Simulation summary

Crystal & Space group & Case & Method & Result \\
\hline
PbCd2Zn3Se6 & Cm & - & rev-vdW-DF2 & CBM effective mass 0.28 mₑ \\
hafnium niobium vanadium carbide HfNb$_{2}$VC$_{4}$ & R3m, No. 160 & neutral Nb vacancy (site 1 of 2), 32-atom cell, from the pure elements & PET-OMat-S (machine-learned potential) & formation enthalpy 4.66 eV \\